formula & space group & method & field gradient Vzz (Al) [×10²¹ V/m²] & field gradient's asymmetry (Al) & quadrupole coupling size (Al) [MHz] & highest NQR line (Al) [MHz] \\
\hline
palladium aluminum chloride (PdAl2Cl8) & P21/c & r2SCAN+rVV10 & 2.85 & 0.76 & 10.1 & 2.78 \\